Formula; Space group; System; Theory; Strain perpendicular to the (110) plane [%]
InZrHf; P4/nmm, #129; (110)-plane biaxial strain: -2.4%; DFT-r2SCAN; 1.536
anatase-type ZrO2; I41/amd; +1.2% biaxial strain in the (110) plane; DFT-r2SCAN; -1.528
L-Mg2NF; -; (110)-plane biaxial strain: -2%; DFT-PBEsol; 0.811
D022 InPd3; -; (110)-plane biaxial strain: +2%; DFT-r2SCAN; -2.102
GaAlP2; P-4m2; -2.4% biaxial strain in the (110) plane; DFT-r2SCAN; 2.167
Ru2Al3; I4/mmm; -1.5% biaxial strain in the (110) plane; DFT-r2SCAN; 0.885
Al2GaAs3; I-4m2, #119; (110)-plane biaxial strain: +1.2%; DFT-r2SCAN; -1.115
Cu2ZnSnSe4; I-42m; +1% biaxial strain in the (110) plane; DFT-r2SCAN; -0.777
MoSi2-type AlAu2; -; (110)-plane biaxial strain: +3%; DFT-r2SCAN; -3.847
ZrCo2Ge2; I4/mmm, #139; (110)-plane biaxial strain: +1.6%; DFT-r2SCAN; -0.992
magnesium germanium nitride; I-42d, #122; (110)-plane biaxial strain: -3.6%; DFT-r2SCAN; 2.999
ScAlN2; I41/amd; -3% biaxial strain in the (110) plane; DFT-HSE06; 1.644
cadmium diarsenide; I4122, #98; (110)-plane biaxial strain: -4.5%; DFT-HSE06; 2.817
β-cristobalite silicon(IV) oxide; I-42d, #122; (110)-plane biaxial strain: +1.5%; DFT-HSE06; -0.322
CaBa4Te5; I4/mmm, #139; (110)-plane biaxial strain: +2.4%; DFT-HSE06; -0.670
Zr3Sc3Ru2Pd4; I4/mmm; +0.8% biaxial strain in the (110) plane; DFT-r2SCAN; -0.652